Computed values

Formula  Symmetry  Case  Functional  Remark  Result  measured
ordered AlP0.4As0.6 (100)  Imm2  t_film = 4.0 Å  PBEsol  -  ionization energy 5.81 eV  -
beta-molybdenum diboride  -  -  PBEsol  -  E_form -0.49 eV/atom  MoB2 (hexagonal, P6/mmm): formation enthalpy -96.2 kJ/mol, or -0.332 eV/atom (298 K)
sinoite (disilicon dinitride oxide)  -  O-site F, 1-in-6 replacement  PBEsol  -  length of lattice vector a 9.106 Å; lattice constant b 5.535 Å; lattice parameter c 4.872 Å; mean dopant–neighbour distance over the 2 closest atoms 1.877 Å; relative change in volume per atom 2.326 %  -
GaAl2P3  P3m1  neutral vacancy on the Al sublattice (site 1 of 2), 24-atom cell, chemical potentials of the pure elements  LDA  doubtful: it includes the strain energy of another functional's geometry  formation energy E_f 5.10 eV  -
BPS4  I-4  Hg substituting for B, 1 in 5  PBEsol+D3(BJ)  doubtful: it includes the strain energy of another functional's geometry  ΔE_sub 2.40 eV  -
chromic fluoride  R-3c  -  r2SCAN  -  mean atomic volume 11.5 Å³/atom  -
Li4TeSeO8  Amm2  -  PBE+D3(BJ)  doubtful: it includes the strain energy of another functional's geometry  enthalpy of mixing ΔH_mix from the Cmcm end members Li2SeO4 and Li2TeO4 8.273 meV/atom  -
Zn5S2Se2Te  Imm2  Sb substituting for Se (site 2 of 2), 1 in 6  PBE+D3  -  calculated max. energy gap near EF 1.096 eV; calculated highest occupied to lowest unoccupied eigenvalue gap 0.000 eV  -